Within ωB97M-V/SMD//B3LYP-D4, aq. H2O2 oxidation of Cd(OH)(H2O)2-TeH (Cd-Te bond, CdTe cluster model) (stepwise oxidative pathway, 1 M etchant, 3 added explicit waters) (remark: this method missed its lab check; a structure keeps a stray imaginary mode; includes the metal's uptake of water; the metal may hold too few waters) is found to have an electronic energy of the fourth transition state relative to the separated reactants (Te-O forms and 2 H transfers) of -213.3 kJ/mol, an electronic energy of the fourth intermediate relative to the separated reactants (with the bond whole and a new group other than water on the metal after the oxidant has split) of -241.0 kJ/mol, an electronic energy of transition state 5 (H transfer) vs. separated reactants of -237.2 kJ mol⁻¹, an electronic energy of the fifth intermediate relative to the separated reactants (with the bond whole and a new group other than water on the metal after the oxidant has split) of -254.8 kJ/mol, an electronic energy of the sixth transition state relative to the separated reactants (2 H transfers) of -219.4 kJ/mol and an electronic energy of the sixth intermediate relative to the separated reactants (with the bond whole and a new group other than water on the metal after the oxidant has split) of -255.0 kJ/mol.